Computed values

NbCo2NiSi2 in Pmn21
functional: r2SCAN meta-GGA
density of states within about 0.4 eV of the Fermi energy: 0.693 states/eV per atom